DFT results

[DFT-r2SCAN] diamond-cubic Ge (Fd-3m, cubic), lithium interstitial adjacent to substitutional aluminum (Li_i–Al_Ge), at the measured lattice, charge 0, atom: Al with 4 Ge at 2.41 to 2.49 Å and 1 Li at 2.55 Å, part of the defect: net Bader charge on Al in the ground state = 1.77 e
[r2SCAN on r2SCAN+rVV10 geometries] clean Al(111) surface, surface Al atom (bonded to 5 Al, and to C and Zn of the adsorbate; 0.6 Å above the adsorbate-free surface's top heavy atom) beside the adsorbed product of the step ZnEt* → Zn* + Et* (earlier: ZnEt2 dissociates at its bond to Et), coverage = 0.91/nm2 (remark: the product may have lower forms): Al Bader charge (ground state) = 1.15 e, final-state Bader charge of Al, including the core-hole charge = -0.19 e
[r2SCAN on r2SCAN+rVV10 geometries] clean Cu(111) surface, Al atom (bonded to 4 Cl) of intact adsorbed Al2Cl6, coverage = 1.14/nm2 (remark: partly dissociated, with a bond stretched by over 18%; at best metastable, as a reacted form is lower): Al Bader charge (ground state) = 2.38 e, final-state Bader charge of Al, including the core-hole charge = 2.40 e, Bader electron gain ΔN of the adsorbate in response to core ionization (overestimates the transferred charge) = 0.63
[DFT-r2SCAN] wurtzite AlN (P6_3mc, hexagonal), vacant nitrogen site adjacent to a zirconium-for-aluminum substitution (Va_N–Zr_Al), net charge -2 e (remark: the vacancy's electrons may be shared out unevenly): Bader charge on a single Al atom at 2.1 Å from the defect centre = 1.50 e, Al Bader charge averaged over 2 atoms located 2.2 Å from the center of the defect = 1.48 e, Bader charge on a single N atom at 2.6 Å from the defect centre = -2.30 e, N Bader charge averaged over 2 atoms located 2.7 Å from the center of the defect = -2.28 e, Bader charge on a single Al atom at 2.8 Å from the defect centre = 2.38 e, Bader charge on a single N atom at 2.9 Å from the defect centre = -2.42 e
[r2SCAN on r2SCAN+rVV10 geometries] bare α-Al2O3(0001), surface Al atom (bonded to 3 O, and to Cl of the adsorbate; 0.4 Å above the adsorbate-free surface's top heavy atom; one of 3 alike) beside intact adsorbed GaCl3, coverage 0.73 per nm²: Al Bader charge (ground state) = 2.46 e, final-state Bader charge of Al, including the core-hole charge = 2.88 e
[r2SCAN on r2SCAN+rVV10 geometries] Ir(111) slab with a p(2×2) array of O adatoms in threefold fcc positions (¼ monolayer), Al atom (in C3H9AlN; bonded to N, and to O and 2 Ir of the surface) of reacted AlH3(NMe3) (split into C3H11AlN (on Ir and O) and H (on Ir)), coverage = 0.98/nm2 (remark: other products may be lower): Al Bader charge (ground state) = 2.33 e, final-state Bader charge of Al, including the core-hole charge = 2.09 e, Bader electron gain ΔN of the adsorbate in response to core ionization (overestimates the transferred charge) = 1.16
[DFT-r2SCAN] rhombohedral LaAlO3, nickel-for-aluminum substitution (Ni_Al), charge +1, atom: Al with 6 O at 1.87 to 1.98 Å, 3.8 Å from the defect: net Bader charge on Al in the ground state = 2.52 e, Al Bader charge variation ΔQ with respect to the perfect lattice = 0.00 e